Simulation summary

According to DFT (PBEsol), C1 Co6 Hf2 (No. 225) (spins alternating (111) planes) has a calculated band gap of 0.0 eV. At the DFT (PBEsol) level, La2Au6In (Fm-3m) shows a volume of 23 Å³ per atom. According to MACE-MPA-0 (machine-learned potential), Br5 Ir1 K2 (No. 123) (remark: without LO-TO splitting) has a highest zone-center phonon frequency of 202 cm⁻¹. At the hybrid DFT (HSE06) level, Ge2Ga2S5 (P-3m1) (-1.2% biaxial strain in the (0001) plane) shows a calculated band gap of 0.0 eV. According to vdW-DF-cx, Ir2 Pt1 Zr1 (No. 123) has a density of states within about 0.2 eV of the Fermi level of 0.483 states/eV per atom, a mean Fermi velocity of 5.808 10⁵ m/s, a shear modulus (Hill average) of 160.0 GPa, a Young's modulus (Hill average) of 404.2 GPa, an elastic constant C11 of 447.3 GPa and an elastic constant C12 of 195.6 GPa. At the DFT (PBEsol) level, Al5PAs4 (R-3m) (+3.6% uniaxial strain along [0001], other dimensions held) shows a calculated band gap of 0.0 eV. At the DFT (PBEsol) level, Co2Pt2Cu3 (R3m) shows a calculated band gap of 0.0 eV. At the DFT (PBEsol) level, Fe2Co2Pt4Ni5 (Cm) shows a net magnetic moment of 1.1 μB per atom. According to DFT (r2SCAN), S1 Sc4 W3 (No. 65) has a density of 8.299 g/cm³, a mean distance to the nearest neighbour of 2.614 Å, a lattice constant a of 9.634 Å, a lattice constant b of 10.75 Å, a lattice constant c of 2.949 Å and a mean distance from the W site to its 6 nearest neighbours of 2.850 Å. At the DFT (PBEsol) level, CuSc4MnSe8 (R3m) shows a net magnetic moment of 0.3 μB per atom. At the hybrid DFT (HSE06) level, Al1 Ga1 S2 Te1 (No. 25) shows a longest distance from Al to its first shell of neighbours of 2.563 Å. According to evGW0@r2SCAN, Bi3 Nb1 O7 (No. 20) (+0.8% biaxial strain in the (010) plane) has a calculated smallest direct gap of 3.129 eV.